Computed values

LDA gives Cr3Ge in Pm-3n (+1% uniaxial strain along [111], other dimensions held) a density of states within about 0.2 eV of the Fermi level of 0.761 states/eV per atom. LDA predicts that PtAg3 in Pm-3m has a density of states within about 0.2 eV of the Fermi level of 0.340 states/eV per atom and a mean Fermi velocity of 8.476 10⁵ m/s.